Computed values

r2SCAN0 run on BiMnO3 (C2/c) finished: net magnetization = 0.80 μB per atom; vs experiment: saturation moment per atom 0.72 μB (monoclinic perovskite)
r²SCAN run on CaAu3 (P63/mmc), 197Au Mössbauer spectrum finished: quadrupolar splitting for Au = 1.26 mm/s, Vzz(Au) = 11.5 ×10²¹ V/m², asymmetry parameter of the electric field gradient at Au = 0.49
r²SCAN run on orthorhombic La₂PtAu (Pmc2₁), 197Au Mössbauer resonance finished: quadrupolar splitting for Au = 1.75 mm/s, Vzz(Au) = 15.1 ×10²¹ V/m², asymmetry parameter of the electric field gradient at Au = 0.77
r2SCAN+U+rVV10 run on triclinic TlBaFe₂Br₈ (P1) finished: hole effective mass along the a axis = 8.2 m0, hole effective mass perpendicular to the ac plane = 37 m0